migration of atomic boron out toward the stepped (321) face of molybdenum, B_sub → B_ads at 1.8 atoms nm⁻², minimum-energy sites, subsurface site taken within the first 2.15 Å by RPBE on rescaled rev-vdW-DF2 geometries (remark: not checked against measurements) => ZPE-uncorrected overall barrier 1.04 eV
rearranged form of amorphous InGaZnO4 with OH, after adsorbing 3.4 HF per nm², removal of one surface atom as ZnF2(g), 1.16 nm² cell by RPBE//r2SCAN+rVV10 (remark: not checked against measurements; a rebuilt layer, which a real surface needn't reach; an upper bound; one patch of a glass that a learned potential made) => minimum removal energy over the sites sampled, any ligands coming from the surface 1.89 eV
gas-phase reaction RhHI2 → RhI + HI by ωB97M(2)//PBE0-D3(BJ) (remark: not checked against measurements; a ground state's spin is unsure; spin-orbit coupling is treated only roughly) => ΔH(298 K) of reaction 173.7 kJ mol⁻¹
initially bare NiSi(010) surface (Pnma, shortest axis b) at an adsorbed I coverage of 7.1 nm⁻², surface area of 1.13 nm² per cell by r2SCAN+rVV10 (remark: a rebuilt layer, which a real surface needn't reach; from a provisional projection; the starting surface has a lower form) => pre-modification mean ICOHP of the back bonds to Si that survive, at surface Ni that becomes bonded to 1 added I -2.15 eV, mean ICOHP of the intact Ni–Si back bonds after modification, for surface Ni bonded to 1 added I -2.12 eV
Ca3Zr2O7 in the Ruddlesden-Popper structure, (001) film at -2% biaxial strain, space group Cmc21, the ideal Ruddlesden-Popper cell's axes a ≤ b by PBEsol on r2SCAN+rVV10 geometries (remark: this method missed its lab check) => aa component of the electronic dielectric tensor 4.41, ε∞ (E ∥ b) 4.41, high-frequency dielectric constant along c 4.32
amorphous phase of In-Ga-Zn-O with 4:2:3 cation stoichiometry, In atom (bonded to 6 O at 2.14 to 2.45 Å), undefected host, quenched structure no. 4 by LAK on r2SCAN geometries (remark: such values missed their lab check, which had only other elements; a learned potential made the glass; the sign means little, as η is near 1) => indium-115 quadrupolar coupling C_Q 227 MHz
Ga2O3 in the amorphous state, O atom (bonded to 3 Ga at 1.86 to 1.96 Å), undefected host, quenched structure no. 4 by HSE06 on r2SCAN geometries (remark: such values missed their lab check; a learned potential made the glass) => ¹⁷O QCC (C_Q) 5.84 MHz
bare (110)-oriented tungsten surface, surface W atom (bonded to 10 W, and to Si of the adsorbate; 0.1 Å above the adsorbate-free surface's top heavy atom) beside reacted SiH2Cl2 (split into SiH2 (on W) and 2 × Cl (on W)), surface concentration Γ = 0.88 nm⁻² by r2SCAN ΔSCF on r2SCAN+rVV10 geometries (remark: its lab check passed, but had no case like this; other products may be lower) => tungsten 4f7/2 electron binding energy below the Fermi level after calibration against a single experimental peak 31.18 eV, binding energy offset of the tungsten 4f7/2 photoemission peak from the substrate's own peak -0.21 eV, initial-state W 4f7/2 chemical shift referenced to the substrate signal -0.05 eV, W 4f7/2 final-state shift vs. the substrate line -0.16 eV
hydroxylated monoclinic ZrO2(-111) facet bearing 4.5 bridging OH groups per square nanometer, reaction O-H* + HfCp2Cl2 → O-Hf(C5H5)2Cl* + HCl (HfCp2Cl2 = dichlorobis(cyclopentadienyl)hafnium), A = 1.33 nm² per cell by optB88-vdW//r2SCAN+rVV10 (remark: not checked against measurements) => ΔE_rxn (separated reactants → separated products) -0.75 eV
oxygen vacancy in TiN(001)/m-ZrO2(010)/TiN(001) stack with 5.5 extra O atoms per nm², monoclinic ZrO2 region, 4.2 Å away from the last atomic plane of the electrode at interface 2, bonded to 3×Zr, 9.2×10¹³ cm⁻² by r2SCAN meta-GGA (remark: one site in one model) => number of electrons transferred from the defect to the electrode (Bader) 0.87, minimum Zr–Zr separation across the vacancy 3.69 Å
gaseous MoFCl5, name: pentachlorofluoromolybdenum by ωB97X-D3(BJ) => E_ZPE 0.250 eV, lowest harmonic vibrational wavenumber 57 cm^-1, maximum harmonic wavenumber ν̃_max 667 cm^-1
bare (0001) surface of α-Al2O3, C atom (in C4H10AlO; bonded to 3 H and C; one of 2 alike) of reacted AlMe2(OiPr) (split into C4H10AlO (on Al and O) and CH3 (on Al)), surface concentration Γ = 0.73 nm⁻² by r2SCAN ΔSCF on r2SCAN+rVV10 geometries (remark: not checked against measurements; other products may be lower) => C 1s core-level shift with respect to C bound to 3 H and one C in gas-phase dimethylaluminum isopropoxide (DMAI) -0.20 eV, initial-state part of the C 1s shift (relative to C bonded to 3 H and C in gaseous AlMe2(OiPr)) 0.69 eV, final-state (screening) part of the C 1s shift (relative to C bonded to 3 H and C in gaseous AlMe2(OiPr)) -0.89 eV
Pd monomer at an A step, the kind with square microfacets, on Pd(111) by transition-state theory on PBEsol (remark: the same calculation in r2SCAN+rVV10 missed its lab check on barriers; only a scale, as the barrier is under 3 kT) => k_terrace per path for hopping (T = 250 °C) 1.1e+11 s⁻¹, k_terrace per path for hopping (T = 400 °C) 2e+11 s⁻¹
normal spinel magnesium aluminum oxide, chromium atom occupying a magnesium lattice site by r2SCAN meta-GGA => closest chromium–oxygen distance, charge state 0 1.98 Å, Cr dopant offset from the lattice site at q = 0 0.01 Å, closest chromium–oxygen distance, charge state -1 2.06 Å, Cr dopant offset from the lattice site at q = -1 0.03 Å
the aqueous equilibrium [Ti(OH)4(H2O)2] + C3H7NO2 ⇌ [Ti(C3H6NO2)(OH)3(H2O)] + 2 H2O, ligand, in any protonation state: β-alaninate by ωB97M-V/SMD//B3LYP-D4 with no outer waters (remark: not checked against measurements, and ωB97M-V/SMD's mean absolute error on binding constants is 8.1 log units) => log_10 K (25 °C) 5.3, ΔrG° at 25 °C -30.1 kJ mol⁻¹
gas-phase CFI2 fragmenting into CI2 and atomic fluorine by r2SCAN-D4//ωB97X-D3(BJ) (remark: not checked against measurements) => bond dissociation energy (BDE) at 0 K 4.45 eV
clean AlN(10-10) surface after uptake of 13.0 H atoms/nm², surface area of 0.93 nm² per cell by r2SCAN+rVV10 => mean net atomic charge (Bader) of added H with 1 Al neighbors -0.77 e, average H–Al bond length of added H bonded to 1 Al 1.592 Å
beta-Si3N4 in P63/m, Pt on Si's site, charge -1, spin 1/2, about C1 symmetry, nucleus: Si with 4 N at 1.66 to 1.75 Å, 3.18 Å from the atom with the most spin, mean of 2 alike by HSE06 hybrid DFT (remark: the isotropic part lacks core polarization) => ²⁹Si HFC Axx (principal value of smallest magnitude) 7.64 MHz, middle principal silicon-29 HFC value by magnitude 10.6 MHz, largest-magnitude principal value of the ²⁹Si hyperfine tensor 11.5 MHz
isolated P⁰–Fe⁰ atom pair, lowest electronic state found, relative to the separated-atom limit by scalar-relativistic CCSD(T) (remark: not checked against measurements) => E_int at R = 1.1 Å 35.29 eV, E_int at R = 1.2 Å 22.23 eV, E_int at R = 1.4 Å 7.444 eV, E_int at R = 1.5 Å 3.925 eV, E_int at R = 1.6 Å 1.560 eV, E_int at R = 1.8 Å -0.609 eV
amorphous phase of In-Ga-Zn-O with 1:3:6 cation stoichiometry, Ga atom (neighbours O at 1.84, 1.88 and 1.93 Å; H at 1.56 Å; nearest metal Zn at 3.02 Å; 1.56 Å from the defect) at an O vacancy holding one H (charge -1; as H on metal; the missing O was bonded to 2 Ga and 2 Zn; nearest metals Ga at 1.8 Å, Ga at 2.2 Å, Zn at 2.4 Å, Zn at 2.6 Å and Zn at 2.9 Å) by r2SCAN meta-GGA (remark: not checked against measurements; a learned potential made the glass; metals trap two of the electrons, and in HSE06 such forms are almost never as stable as charge +1; without the cell's charged background, about 0.2 eV higher per unit of positive charge; with the core hole its sign may differ) => initial-state contribution to the Ga 1s binding energy shift from the average over Ga atoms in the defect-free film 0.36 eV, ΔEB(Ga 1s, initial state) with respect to the same site in the defect-free cell 0.14 eV
methylated silica glass (SiCOH) with three Si atoms for every two methyl groups (simulation cell Si27C18O45H54), reaction Si-O + HF → Si-F + H-O of one molecule with one Si-O bond, at one 1.64 Å bond in a bridge with Si–O–Si angle 134°, chosen for an energetically low product, nearest neighbours 3 O and 1 C for the attacked Si and 2 Si for the leaving O by PBE0-D3(BJ) on r2SCAN+rVV10 geometries (remark: the glass is a bond-switching model) => theoretical electronic gap of the cell at k = 0 before the gas molecule enters 7.97 eV, theoretical band gap Eg of the simulation cell (Γ point, pre-reactive complex) 7.88 eV, theoretical Eg (Γ point, TS) 7.89 eV, theoretical Eg(Γ) of the product cell 8.00 eV
hydroxylated wurtzite ZnO(0001) (5.6 bridging OH/nm²), reaction Hf(NMe2)4 → Hf(NMe2)3* + NMe2* (with further changes of bonds; Hf(NMe2)4 = tetrakis(dimethylamido)hafnium), 1.08 nm² surface unit cell, gas-phase pressure of 10 Pa by transition-state theory on optB88-vdW//r2SCAN+rVV10 (remark: r2SCAN+rVV10 missed its lab check on sticking probabilities; crowded by its periodic images; includes a rearrangement of the surface; the polar slab has an unscreened field; the saddle may be that of another motion; with estimated vibrations) => Arrhenius Ea of the reaction from the adsorbed state at 250 °C 0.34 eV, log10 of the forward rate constant from the adsorbed state (s⁻¹) at 250 °C 9.1
surface reaction Ti(C2H5)Cl3_ads → TiCl3_ads + C2H5_ads on Al3Ti(110), Al termination by optB88-vdW//rev-vdW-DF2 (remark: the same calculation in rev-vdW-DF2 missed its lab check) => activation energy from the adsorbed reactant 0.68 eV
Ru (0001), bare, pentakis(dimethylamido)tantalum adsorbed on a full inhibitor layer of aniline (bound by aniline → C6H6N* + ½ H2; 1.9 per nm²), less one molecule per cell,, 1.57 nm² surface unit cell, gas-phase pressure of 10 Pa by transition-state theory on optB88-vdW//r2SCAN+rVV10 (remark: not checked against measurements; with estimated vibrations) => log10 of the equilibrium fractional coverage by the intact molecule at 250 °C, ignoring reactions -3.5